C-type Sc$_2$O$_3$, vacancy-nitrogen pair (V$_{O}$–N$_{O}$), defect charge of +1
functional: r2SCAN
Sc Bader charge (one atom, 1.7 Å from the defect center): 1.93 e
2-atom average of the Sc net atomic charge (Bader) at 2.8 Å from the defect center: 2.04 e
Sc Bader charge (one atom, 2.9 Å from the defect center): 2.03 e
Sc Bader charge (one atom, 3.0 Å from the defect center): 2.03 e
O Bader charge (one atom, 3.0 Å from the defect center): -1.41 e
O Bader charge (one atom, 3.1 Å from the defect center): -1.41 e

AlN (space group #186), cleavage through a sheet of Sc on Al sites in the (10-10) plane, WZ structure, 1 Sc per 4 primitive 2D cells (1.62 per nm²), cell charge q = 0, layer spacing at the cut 1.79 Å, Al and N outermost on each face, Sc in the still intact crystal
functional: r2SCAN
Sc Bader charge: 1.87 e
shortest Sc-N interatomic distance: 2.04 Å
dilation normal to the plane of the sheet: 0.07 Å

ZnTe (space group #216), Sc on Zn's site at the coherent twin boundary on (111), rotational twin, defect charge q = +1
functional: r2SCAN
Bader charge on Sc at the site closest to the fault plane: 1.68 e
d$_{min}$(Sc–X) at the site nearest the fault plane, X = any neighboring atom: 2.784 Å
Q$_{Bader}$(Sc), far from the fault: 1.68 e
Sc nearest-neighbour distance far from the fault plane: 2.783 Å

Si (space group #227), Sc on Si's site at the coherent twin boundary on (111), defect charge of -1
functional: r2SCAN (VASP)
Bader charge on Sc at the site closest to the fault plane: 1.5 e
minimum Sc–Si separation for the site nearest the fault plane: 2.598 Å
off-site shift Δr(Sc) at the site closest to the fault: 0.05 Å
Q$_{Bader}$(Sc), far from the fault: 1.5 e
minimum Sc–Si distance far from the fault plane: 2.595 Å
off-center displacement of Sc far from the fault: 0.03 Å